Calculated properties

[DD-PBE0 on HSE06 geometries] 4H-silicon carbide (space group No. 186), defect pair of interstitial F and a vanadium atom occupying a Si lattice site, 4H polytype, charge +1, spin 1/2, on the quasi-cubic site of Si, about C1 symmetry, nucleus: Si with 4 C at 1.82 to 1.97 Å and 1 V at 2.57 Å, 2.57 Å from the atom with the most spin (remark: the isotropic part lacks core polarization): isotropic ²⁹Si hyperfine parameter A_iso = -18.2 MHz, ²⁹Si anisotropic HFCC A_aniso (A∥ = A_iso + 2A_aniso) = -0.55 MHz